Measurements on Rh on C (graphite) find a work of adhesion of 3.185 J/m² (2273 K, liquid metal, carbon-free melt, non-equilibrium contact).
Q: What does r2SCAN+rVV10 give for Rh (111) deposited on diamond-structured C (110) (remark: this method failed its lab check)?
A: The work of separation is 4.99 J m-2, the adhesion work (no more than twice the surface energy of the metal) is 4.99 J m-2 and the angle of contact is 30 deg.

Q: What does r2SCAN+rVV10 give for Cc Ga2Se3(010) on I-42d ZnGeAs2(110)?
A: The work of separation is 1.21 J m-2, the minimum interfacial distance is 2.40 angstrom and the interface dipole barrier is -0.41 eV.

Task: estimate the r2SCAN+rVV10 result for the ThSe (100) (Fm$\bar{3}$m)/Ba$_{2}$SnO$_{4}$ (001) (I4/mmm) interface (remark: this method failed a lab check: work of separation).
Answer: work of separation 1.32 J m-2

Task: estimate the r2SCAN+rVV10 result for Cmcm CaAg(010) on Cmcm HfGe2(001).
Answer: work of separation 1.45 J m-2, minimum interfacial distance 2.73 angstrom and contact potential across the interface -1.57 eV

Q: What does r2SCAN+rVV10 give for the LaCuOSe (102) (P4/nmm)/InGaAs$_{2}$ (100) (P$\bar{4}$m2) [zincblende (110)] interface?
A: The work of separation is 0.78 J m-2, the minimum interfacial distance is 2.23 angstrom and the interface dipole barrier is -0.87 eV.

Q: What does r2SCAN+rVV10 give for the RuAl (110) (Pm$\bar{3}$m)/GeTe (11$\bar{2}$0) (R3m) interface (remark: this method failed a lab check: work of separation)?
A: The work of separation is 2.57 J m-2.

Task: estimate the r2SCAN+rVV10 result for P4/mbm Mo3B2(201) on Fm-3m GeTe(110) (remark: this method failed a lab check: work of separation).
Answer: work of separation 2.29 J m-2

Task: estimate the r2SCAN+rVV10 result for the Ir$_{3}$Si$_{4}$ (100) (Pnma)/Pr$_{2}$O$_{2}$Te (101) (I4/mmm) interface (remark: this method failed a lab check: work of separation).
Answer: work of separation 1.64 J m-2

Task: estimate the r2SCAN+rVV10 result for the InVO$_{4}$ (011) (Cmcm)/SmSI (0001) (R$\bar{3}$m) interface.
Answer: work of separation 0.19 J m-2, minimum interfacial distance 3.17 angstrom and interface dipole barrier 0.30 eV

Task: estimate the r2SCAN+rVV10 result for Pmmn CuTe(001) on Pa-3 PdSb2(100).
Answer: work of separation 0.33 J m-2, minimum interfacial distance 3.18 angstrom and contact potential across the interface 0.03 eV

Q: What does r2SCAN+rVV10 give for the Nb$_{3}$Au (110) (Pm$\bar{3}$n)/Ca$_{2}$Ga$_{2}$O$_{5}$ (010) (Ima2) interface (remark: this method failed a lab check: work of separation)?
A: The work of separation is 3.18 J m-2.

Q: What does r2SCAN+rVV10 give for the BN (0001) (P6$_{3}$/mmc)/Pd$_{3}$P$_{2}$S$_{8}$ (0001) (P$\bar{3}$m1) interface?
A: The work of separation is 0.13 J m-2, the minimum interfacial distance is 3.15 angstrom and the interface dipole barrier is -0.06 eV.

Q: What does r2SCAN+rVV10 give for the TiRu (110) (Pm$\bar{3}$m)/LaAlO$_{3}$ (11$\bar{2}$0) (R$\bar{3}$c) interface (remark: this method failed a lab check: work of separation)?
A: The work of separation is 2.36 J m-2.

Task: estimate the r2SCAN+rVV10 result for P41212 SiO2(001) on Fm-3m NaI(100).
Answer: work of separation 0.05 J m-2, minimum interfacial distance 2.14 angstrom and interface dipole barrier 0.58 eV

Q: What does r2SCAN+rVV10 give for the SrRuO$_{3}$ (100) (Pnma)/Cu$_{3}$TaS$_{4}$ (110) (P$\bar{4}$3m) interface (remark: this method failed a lab check: work of separation)?
A: The work of separation is 1.44 J m-2.

Task: estimate the r2SCAN+rVV10 result for the Tc (10$\bar{1}$0) (P6$_{3}$/mmc)/TiTc (100) (Pm$\bar{3}$m) interface.
Answer: work of separation 5.45 J m-2, minimum interfacial distance 2.36 angstrom and contact potential across the interface 0.40 eV